Calculated properties

We ran rVV10 on Pt₂Si₂S₅O in No. 8 (remark: doubtful: the cell and its end members may not have kept one structure) and found that its energy of mixing from PtSiS3 and PtSiO3 in the C2/m structure is 1.163 meV/atom.